Computed values

NbBiNaKO6 (space group F-43m) was studied in MACE-MPA-0+D3(BJ) (machine-learned potential), where its compression modulus equals 138 GPa.
Within EAM (force field), Cu2AgCo2 (space group C2/m) is found to have a compression modulus of 130 GPa.
Within MACE-MPA-0+D3(BJ) (machine-learned potential), Sn3GeSe8 (space group P2/m) is found to have a compression modulus of 26 GPa.
antiperovskite Ca3GeN was studied in r2SCAN meta-GGA, where its compression modulus equals 61 GPa.
LiCuHgI4 (space group P222) was studied in PET-OMat-S (machine-learned potential), where its compression modulus equals 14 GPa.
Within MACE-MPA-0 (machine-learned potential), V2MnFe (space group P4/mmm) is found to have a compression modulus of 211 GPa.
CrMoSi2 (space group P21) was studied in PET-OMat-S (machine-learned potential), where its compression modulus equals 186 GPa.
Al3AsP2O12 (space group C2) was studied in MACE-MPA-0 (machine-learned potential), where its compression modulus equals 24 GPa.
AlN (space group F-43m) was studied in optB88-vdW, where its compression modulus equals 192 GPa. As measured, AlN (wurtzite, P63mc) has a bulk modulus of 202 GPa.
CoMnAs2 (space group Pmn21) was studied in SevenNet-0 (machine-learned potential), where its compression modulus equals 121 GPa.
Within rev-vdW-DF2, S (space group Pm-3m) is found to have a compression modulus of 85 GPa. Measurements on S (Fddd) find a bulk modulus of 7.8 GPa (298 K).
AlGa5N4P2 (space group Cm) was studied in PET-MAD-S 1.6+D3(BJ) (machine-learned potential), where its compression modulus equals 143 GPa.
Within DFT (PBEsol), Sn4Pd4Ti3Zr (space group P-43m) is found to have a compression modulus of 133 GPa.
SnSi3 (space group Fmm2) was studied in GFN1-xTB (tight binding), where its compression modulus equals 76 GPa.
TiMg2GeO6 (space group R3) was studied in DFT (PBE), where its compression modulus equals 163 GPa.
Ni6Co3RuFe2 (space group Cm) was studied in MACE-MPA-0 (machine-learned potential), where its compression modulus equals 187 GPa.
Within SevenNet-0 (machine-learned potential), YSi2TaO8 (space group I-4) is found to have a compression modulus of 190 GPa.
Al3Th (space group P63/mmc) was studied in MACE-MPA-0 (machine-learned potential), where its compression modulus equals 98 GPa.
ilmenite-type ZnSnO3 (space group R-3) was studied in rigid-ion Morse (force field), where its compression modulus equals 149 GPa.
Within DFT (PBE), Na4SeSO8 (space group F222) is found to have a compression modulus of 39 GPa.
Cd2MgTeS2 (space group Cc) was studied in PET-MAD-S 1.6 (machine-learned potential), where its compression modulus equals 50 GPa.
Within PET-MAD-S 1.6+D3(BJ) (machine-learned potential), Sc4In3AlN8 (space group Cm) is found to have a compression modulus of 209 GPa.
Within MACE-MPA-0 (machine-learned potential), ZnMg2CdO4 (space group Amm2) is found to have a compression modulus of 94 GPa.
HfZnO3 (space group R3c) was studied in SevenNet-l3i5 (machine-learned potential), where its compression modulus equals 146 GPa.